Simulation summary

CH2N* dissociation to CH2* + N* on Si-terminated PtSi(011) (cell axes ordered b < a < c); harmonic transition-state theory on optB88-vdW//rev-vdW-DF2 (remark: the same calculation in rev-vdW-DF2 missed its lab check on barriers; the surface itself rearranges; a lower minimum than the products' lies just after the saddle; a much lower path may exist); base-10 logarithm of the per-site reverse rate constant in s⁻¹ at 300 °C and unit coverages: 4.6
clean Si(111)-2×2 with adatoms, gain peak (mostly the umbrella of CH3 bonded to Si) in the infrared difference spectrum (after less before, reacting groups only, field normal to the surface, 20 cm-1 line width) of the step SiH3CH3(g) → SiH2CH3* + H* (at an adatom and the nearest rest atom (bare Si and bare Si)), 1.5 nm² cell; r²SCAN+rVV10 (remark: not checked against measurements; this method's intensities are noisy on Si and Ge, and weak ones by twofold or more; the product may have lower forms); ΔI_IR gained per cell (equal-height single line): 1.0 km/mol
O2(ads) → 2 O(ads) on acac-covered Ir(111) (1.9 ligands nm⁻²), 1.61 nm² cell, acac: acetylacetonate; harmonic transition-state theory on RPBE//rev-vdW-DF2 (remark: the barrier may be too high, as the path starts above the reactants' lowest state); base-10 logarithm of the per-site reverse rate constant in s⁻¹ at 300 °C and unit coverages: -7.8
gas-phase reaction MoO2H2 → MoO2H + H; PBE0-D3(BJ); interatomic distance from molybdenum to the hydrogen atom of the leaving ligand in the reactant: 1.718 Å; Σ(Wiberg-Mayer bond orders) to the leaving ligand: 0.77; relaxed stretching force constant of the bond being broken: 214 N/m; QTAIM charge of the leaving ligand in the reactant: -0.36 e; electronic bond dissociation energy without fragment relaxation: 303 kJ mol⁻¹
amorphous In-Ga-Zn oxide (In:Ga:Zn = 1:1:2), H atom (neighbours In at 1.73 Å (which has 4 O), Zn at 2.00 Å (4 O); nearest O at 2.34 and 2.64 Å) at an O vacancy holding two H (charge 0; as two H on metals; the missing O was bonded to 3 In and 1 Zn; nearest metals In at 2.1 Å, Zn at 2.3 Å, In at 2.5 Å, In at 2.6 Å and Zn at 3.4 Å); DFT (r2SCAN) (remark: such values missed their lab check, which had only other elements; a learned potential made the glass; includes a lasting rearrangement of the glass); nuclear quadrupole coupling constant C_Q of ²H: 0.056 MHz; quadrupolar asymmetry: 0.27
C on S's site in free-standing monolayer WS2 (2H) under 2% biaxial tension; r²SCAN+rVV10; favoured charge state q for E_F in the middle of the gap: 0.00 e
InGaZnO4 with an amorphous structure, reaction Zn-O + H2O → Zn-OH + H-O of one molecule with one Zn-O bond, at one 1.89 Å bond picked as typical, with the attacked Zn bonded to 4 O, and the leaving O to 2 Ga and 1 Zn at angles of 114° and 128° to the bond; r²SCAN on r²SCAN+rVV10 geometries (remark: barely checked against measurements; a learned potential made the glass; other bonds change too; probably about 0.2 eV too low, to judge by coupled cluster on molecules; the search is unsure in glasses with a metal; includes the molecule's move from another atom, where it may react more easily; the attacked bond doesn't fully break); barrier to reaction from the molecule's energetically most favourable state beside the bond: 1.28 eV
polar orthorhombic (Pca21) ZrO2 with Y on 12.5% of the cation sites and compensating vacancies on 3.12% of the O sites, (111) film at 0% biaxial strain, one quasi-random Zr28Y4O62 cell, single domain, axis 1 the long one and 3 along the polarization as counted from fluorite; DFT (r2SCAN) (remark: not checked against measurements; a more distorted form of the stress-free polar phase is lower); elastic stiffness coefficient c44 (Voigt notation): 69 GPa; elastic stiffness coefficient c55 (Voigt notation): 64 GPa; elastic stiffness coefficient c66 (Voigt notation): 95 GPa
the gas-phase dissociation LaS → La + S; PBE0-D3(BJ)//ωB97X-D3(BJ) (remark: not checked against measurements; includes a large, rough spin-orbit shift; an atom's spin-orbit lowering may be too small); bond cleavage energy at 0 K: 5.77 eV
two-atom system of uncharged P and Cs in free space, lowest electronic state found, head-on collision, by centre-of-mass energy; scalar-relativistic ωB97M-V (remark: not checked against measurements); r_min at 1000 eV: 0.577 Å; r_min at 3000 eV: 0.3865 Å
gaseous CrOF, name: fluorooxochromium; PBE0-D3(BJ)//ωB97X-D3(BJ) (remark: not checked against measurements); vertical IE: 9.63 eV; first adiabatic ionization energy: 9.43 eV; EA (vertical): 1.34 eV; electron affinity E(optimized neutral) − E(optimized anion): 1.58 eV; vertical photodetachment energy of the anion: 1.84 eV
amorphous Si3N4 with 4.3 NH2 and 4.3 NH per nm², reaction N-H* + Ru(tmm)(CO)3 → N-Ru(CO)3(tmm·H)* (Ru(tmm)(CO)3 = tricarbonyl(trimethylenemethane)ruthenium) at a full inhibitor layer of dichlorodimethylsilane (bound by SiMe2Cl2 + H* → SiC2H6Cl* + HCl; 2.6 per nm²), 1.16 nm² cell; optB88-vdW//r²SCAN+rVV10 (remark: not checked against measurements; from a constrained structure, not a true saddle; its edge-sharing tetrahedra may be unusually reactive; one patch of a glass that a learned potential made; the slab has a lower form); transition-state energy referenced to the reactants at infinite separation: 1.93 eV; activation energy from the adsorbed state: 2.66 eV; shift of the transition-state energy by the inhibitor, inhibited less uninhibited surface, each at its best site: 1.80 eV